{"compound": "pristine Cu(111) compared to a-SiO2 with a surface OH density of 4.1 per nm²", "system": "initial uptake of (cyclopentadienyl)tris(dimethylamido)hafnium after the inhibitor hexafluoroacetylacetone (enol) (100 Pa; a layer with a one-molecule gap in each cell wherever it stays), precursor pressure of 10 Pa", "method": "transition-state theory on r2SCAN+rVV10 (no better than guessing on published processes)", "remark": "this method missed its lab check on sticking probabilities; first steps on ideal surfaces, not a film's selectivity; one patch of a glass that a learned potential made; the slab has a lower form; this approach missed its lab check on selectivity; uptake on Cu(111) may be too high", "log10(R_Cu(111)/R_SiO2) for uptake at 150 °C": 0.0, "log10(R_Cu(111)/R_SiO2) for uptake at 250 °C": -0.1, "log10(R_Cu(111)/R_SiO2) for uptake at 350 °C": -0.8}